Computed values

formula; space group; system; method; remark; result
gaseous TeCl2; -; name: tellurium dichloride; binary-encounter-Bethe (BEB) theory on Hartree-Fock orbitals with an ωB97M-V threshold; not checked against measurements; "maximum total electron-impact ionization cross section 11.0 Å²; electron ionization (EI) cross-section peak energy 64 eV"
gas-phase reaction GeCl3(NSi2H6) → GeCl3 + NSi2H6; -; NSi2H6: disilylamido; r²SCAN-D4//PBE0-D3(BJ); not checked against measurements; bond dissociation enthalpy at 298 K 340.0 kJ mol⁻¹
a-InGaZnO (In:Ga:Zn = 3:2:1); -; "O atom (bonded to 2 In, 1 Ga and 1 Zn; 3.85 Å from the defect) at an O vacancy holding two H (charge 0; as two H on metals; the missing O was bonded to 2 In, 1 Ga and 1 Zn; nearest metals Zn at 1.9 Å, Ga at 2.1 Å, In at 2.5 Å, In at 3.1 Å and In at 3.6 Å)"; r2SCAN meta-GGA; "such values missed their lab check; a learned potential made the glass"; "¹⁷O quadrupolar coupling constant C_Q -2.97 MHz; EFG asymmetry parameter η 0.28"
gas-phase ion-pair formation e⁻ + Ir(iPr-amd)(CO) → Ir(CO)⁻ + iPr-amd⁺ (rearranged) + e⁻; -; iPr-amd: N,N'-diisopropylacetamidinato; r²SCAN-D4//ωB97X-D3(BJ); not checked against measurements; minimum energy thermochemically required for the reaction at 0 K 8.06 eV
InGaZnO4 (amorphous); -; "O atom (of a hydroxyl; neighbours Zn at 1.99 Å (which has 4 O), In at 2.18 Å (6 O), Zn at 2.31 Å (5 O); H at 0.978 Å; 0.98 Å from the defect) at interstitial H (charge +1; as a hydroxyl; nearest metals Zn at 2.3 Å, In at 2.5 Å, Zn at 2.6 Å, Ga at 2.6 Å and Zn at 2.8 Å)"; HSE06 ΔSCF on r²SCAN geometries; "a learned potential made the glass; without the cell's charged background, about 0.2 eV higher per unit of positive charge"; ΔEB(O 1s) with respect to the pristine-film O average 1.27 eV
clean (110)-oriented NiAl surface; -; "surface Al atom (bonded to 6 Ni and 3 Al, and to F of the adsorbate; 0.1 Å above the adsorbate-free surface's top heavy atom) beside reacted CF2 (split into CF (on Al and Ni) and F (on Al)), adsorbed at a surface density of 1.08 × 10¹⁴ per cm²"; r²SCAN ΔSCF on r²SCAN+rVV10 geometries; "its lab check passed, but had no case like this; its calibration, in a metal, may not carry over; other products may be lower"; Al 2p3/2 core-level binding energy relative to EF (calibrated against one experimental peak) 72.90 eV
gas-phase reaction Ca(OH)2 → Ca(OH) + OH; -; -; a collision-limit estimate on CCSD(T)//PBE0-D3(BJ); not checked against measurements; "upper limit of log10 k∞ (k∞ in s⁻¹) at 200 °C -32.9; upper limit of log10 k∞ (k∞ in s⁻¹) at 300 °C -24.1; upper limit of log10 k∞ (k∞ in s⁻¹) at 400 °C -18.0"
a-InGaZnO (In:Ga:Zn = 2:2:1); -; melt-quench model no. 6, without defects; LAK ΔSCF on r²SCAN geometries; "such values missed their lab check; a learned potential made the glass"; "Δ[EB(O 1s) − EB(In 3d)] (mean binding energies, relative to crystalline In2O3) 0.14 eV; Δ(ΔBE) vs. crystalline β-Ga2O3 (mean O 1s BE minus mean Ga 2p BE) -0.26 eV; Δ[EB(O 1s) − EB(Zn 2p)] (mean binding energies, relative to crystalline ZnO) -0.35 eV"
reaction Mo((CH3)3CN)* → Mo(CH3C(CH2)(CH3)N)* + H* on Mo(321); -; -; optB88-vdW//rev-vdW-DF2; the same calculation in rev-vdW-DF2 missed its lab check; activation energy from the adsorbed reactant 0.83 eV
4H-silicon carbide; -; oxygen-oxygen pair (O_i–O_i), 4H polytype, charge -1, spin 1/2, about C1 symmetry, nucleus: Si with 2 O at 1.63 to 1.75 Å and 3 C at 1.87 to 1.95 Å, 1.95 Å from the atom with the most spin; HSE06 hybrid DFT; "this charge is never the stable one; the isotropic part lacks core polarization"; "isotropic part of the ²⁹Si hyperfine tensor 16.8 MHz; A_dip(²⁹Si) (A∥ = A_iso + 2A_dip) -4.43 MHz"
amorphous In-Ga mixed oxide with a molar In-to-Ga ratio of 2:1; -; "In atom (bonded to 6 O; 3.48 Å from the defect) at interstitial H (charge -1; as H on metal; nearest metals In at 1.9 Å, In at 2.0 Å, In at 2.4 Å, Ga at 2.7 Å and Ga at 3.2 Å)"; r2SCAN meta-GGA; "such values missed their lab check, which had only other elements; a learned potential made the glass; usually not the lowest form at this charge"; "indium-115 quadrupolar coupling C_Q 229 MHz; EFG asymmetry parameter η 0.46"
a-InGaZnO (In:Ga:Zn = 1:3:2); -; "In atom (bonded to 4 O; to 5 O without the defect; 2.85 Å from the defect) at interstitial H (charge -1; as H on metal; nearest metals In at 1.8 Å, Zn at 2.0 Å, In at 2.8 Å, Ga at 2.9 Å and Zn at 3.2 Å)"; r2SCAN meta-GGA; "not checked against measurements; a learned potential made the glass; usually not the lowest form at this charge; without the cell's charged background, about 0.2 eV higher per unit of positive charge; with the core hole its sign may differ"; "initial-state In 1s core-level binding energy shift relative to the In average in the defect-free film 0.18 eV; change in the atom's initial-state In 1s binding energy on introducing the defect -0.07 eV"
isolated Hf⁰–Bi⁰ atom pair; -; lowest electronic state obtained, classical binary collision, repulsive part of the potential only, hafnium on bismuth at rest, incident energy in the lab frame; scalar-relativistic r²SCAN; not checked against measurements; "nuclear stopping cross section per target atom at a projectile energy of 185 eV 558 eV Å²; nuclear stopping cross section per target atom at a projectile energy of 556 eV 1080 eV Å²; nuclear stopping cross section per target atom at a projectile energy of 1854 eV 2110 eV Å²; nuclear stopping cross section per target atom at a projectile energy of 5562 eV 3680 eV Å²"
Ia-3 In2O3 with 9.5×10²⁰ La atoms/cm³ occupying 3.12% of the In positions; -; dopants: neutral and periodic, site neighbors: 6 O, lattice: undoped r2SCAN, site symmetry: 2, SOC: off; r2SCAN meta-GGA; "not checked against measurements; another form is close in energy, and other methods may prefer it"; host-band free-carrier density normalised to the dopant density 0.00
SiO2 on the polar faces of 4H-SiC; -; "C atom (bonded to 1 C at 1.66 Å and 3 Si at 1.92 to 1.93 Å; bonded to the added C; 5.8 Å into the 4H-SiC from the interface at the C face (000-1) of 4H-SiC) at C on Si's site (charge 0; 6.4 Å into the 4H-SiC from the interface at the C face (000-1) of 4H-SiC) in a stack"; r²SCAN ΔSCF on HSE06 geometries; "atoms' shifts narrowly missed their lab check; one small model of the interface"; C 1s binding energy shift with respect to the average in the interior of defect-free 4H-SiC 0.62 eV
amorphous In-Zn mixed oxide with a molar In-to-Zn ratio of 1:3; -; In atom (bonded to 5 O at 2.03 to 2.24 Å), melt-quench model no. 3, without defects; HSE06 on r²SCAN geometries; "such values missed their lab check, which had only other elements; a learned potential made the glass"; indium-115 quadrupolar coupling C_Q 118 MHz
gaseous AlMe(dmae); -; name: (2-dimethylaminoethoxo)(methyl)aluminium; PBE0-D3(BJ)//ωB97X-D3(BJ); not checked against measurements; "vertical ionization potential 6.06 eV; IP_ad 4.95 eV; vertical first electron affinity -0.10 eV; electron affinity E(optimized neutral) − E(optimized anion) 0.26 eV; vertical electron detachment energy of the anion 0.63 eV"
wurtzite Al0.67Sc0.33N with 16.7% B on the cation sublattice; -; (0001) film, +1% epitaxial strain, one Al24Sc16B8N48 SQS supercell; r²SCAN+rVV10; not checked against measurements; "cell length a 3.250 Å; lattice constant c 4.812 Å"
the gas-phase dissociative electron attachment e⁻ + WO2(OH) → WO(OH)⁻ + O; -; -; B2GP-PLYP-D3(BJ)//ωB97X-D3(BJ); "not checked against measurements; a ground state's spin is unsure"; minimum energy thermochemically required for the reaction at 0 K 5.96 eV
CH3CHNCH3 adsorbed on Sc/Si-terminated ScSi(010) (axes c < a < b); -; -; rev-vdW-DF2; the program warned about an electronic state; "shortest C–Sc bond length between adsorbate and surface 2.28 Å; shortest N–Sc bond length between adsorbate and surface 2.00 Å; C–C bond length in the adsorbate 1.53 Å; r(C–H) within the adsorbate 1.15 Å; length of the longest C-N bond within the adsorbed species 1.44 Å"
S at the Ir(111)/3C-SiC(111) coincidence interface with Si-terminated SiC; -; one solute per 0.77 nm² of interface, lattice-matched at 4:3 surface cells with a 30° twist, mismatch strain of 1.9% and 1.9% taken up by SiC; DFT (PBEsol); "not checked against measurements; an idealized interface, with no sites tried inside the SiC"; impurity segregation energy from substitutional solution in bulk iridium, energetically most favourable site (negative if bound) -0.98 eV
ZnO (zinc oxide); -; fluorine-sodium pair (F_O–Na_Zn), most favourable atomic arrangement for each defect charge; HSE06 hybrid DFT; not checked against measurements; "Ω_rel at q = 0 8.0 Å3; dE_f/dε for biaxial strain in the (001) plane, tension positive, q = 0 -93 meV/%; lowest slope of formation energy vs. tensile strain among defect orientations, uniaxial stress along [100], charge 0 -27 meV/%; rate of change of the formation energy with uniaxial-stress tensile strain along [100], q = 0, highest value over orientations -23 meV/%"
gaseous HfEt(NMe2)2; -; name: bis(dimethylamido)(ethyl)hafnium; binary-encounter-Bethe (BEB) theory on Hartree-Fock orbitals with an ωB97M-V threshold; "not checked against measurements; Hartree-Fock's electronic state may differ from DFT's"; "total electron-impact ionization cross section at 50 eV 25.0 Å²; total electron-impact ionization cross section at 70 eV 26.3 Å²; total electron-impact ionization cross section at 100 eV 25.4 Å²; total electron-impact ionization cross section at 200 eV 20.1 Å²; total electron-impact ionization cross section at 500 eV 11.7 Å²; total electron-impact ionization cross section at 1000 eV 7.09 Å²"
rutile TiO2 supercell (8 formula units) with 3 Ga and 3 Ta substituting for Ti atoms; -; orthorhombic Imm2, single SQS, no external stress, in the ideal rutile basis with b ≥ a; r²SCAN+rVV10; "not checked against measurements; undoped rutile TiO2 comes out much too soft; includes local shifts around the defects"; "average polar displacement of Ti along a 0.000 Å; b component of the average Ti polar displacement 0.000 Å; site-averaged Ti polar displacement δc 0.118 Å; ionic contribution to the polarization based on formal charges 4.3 μC cm⁻²"
Ga-for-Ge substitution in suspended single-layer GeS with puckered (phosphorene-like) structure; -; -; r²SCAN+rVV10; -; most stable charge state for EF at midgap 0.00 e
gaseous AlI2⁺; -; singlet, cation of: aluminium diiodide; ωB97X-D3(BJ); -; zero-point energy 0.062 eV
gas-phase dissociation BH2Et → BH2 + C2H5; -; -; r²SCAN-D4//ωB97X-D3(BJ); not checked against measurements; ΔE_diss(0 K) 4.02 eV
rutile-based superlattice of TiO2 and SiO2 layered parallel to the (101) plane; -; 1/3 cation-plane sequence, zero-stress P21 structure, undistorted rutile reference frame; r²SCAN+rVV10; "not checked against measurements; functionals disagree on how polar it is; undoped rutile TiO2 comes out much too soft"; "average polar displacement of Ti along a 0.000 Å; b component of the average Ti polar displacement 0.035 Å; site-averaged Ti polar displacement δc 0.000 Å"
a-InGaZnO (In:Ga:Zn = 3:1:2); -; "In atom (bonded to 5 O; 3.59 Å from the defect) at interstitial H (charge -1; as H on metal; nearest metals In at 1.7 Å, Zn at 2.4 Å, Zn at 2.4 Å, Zn at 2.5 Å and In at 2.8 Å)"; r2SCAN meta-GGA; "not checked against measurements; a learned potential made the glass; usually not the lowest form at this charge; without the cell's charged background, about 0.2 eV higher per unit of positive charge; with the core hole its sign may differ"; "initial-state In 1s core-level binding energy shift relative to the In average in the defect-free film -0.29 eV; change in the atom's initial-state In 1s binding energy on introducing the defect -0.25 eV"
tetragonal TiAlN2 (titanium aluminum nitride); I4_1/amd; bound F–vacancy pair, with the vacancy on the Al site,, F next to 1 Al and 2 Ti and 4 N, one Ti atom moved from its own site to a site of Al, including the vacancy's formation, F taken from HF with release of H2, removed Al referred to the pure element; PBEsol on rescaled r²SCAN geometries; not checked against measurements; "solution energy without ZPE correction 5.07 eV; heat of solution with the ZPE correction calculated in r2SCAN 5.04 eV"
OH-terminated amorphous SiO2 (4.1 OH nm⁻²); -; "dimethylbis(methylcyclopentadienyl)hafnium adsorbed on a full inhibitor layer of acetic acid (bound by AcOH + OH* → C2H3O2* + H2O; 3.4 per nm²), less one molecule per cell,, 1.45 nm² surface unit cell"; r²SCAN+rVV10; "one patch of a glass that a learned potential made; the slab has a lower form"; "closest approach of the molecule's H to any inhibitor O atom 2.35 Å; height of the precursor Hf atom above the topmost heavy atom of the undisturbed layer 1.3 Å; Q_Bader(adsorbate) 0.02 e"
bare Rh(111); -; "Zn atom (in C2H5Zn; bonded to C, and to 3 Rh of the surface) of the adsorbed product of the step ZnEt2 → ZnEt* + Et*, coverage 1.01 per nm²"; r²SCAN+rVV10; the product may have lower forms; "bond distance R(Zn–C) 1.96 Å; shortest Zn–Rh bond length to the surface 2.54 Å; maximum Zn–Rh bond distance to the substrate 2.59 Å; Δz above the uppermost heavy atom of the adsorbate-free surface 2.1 Å"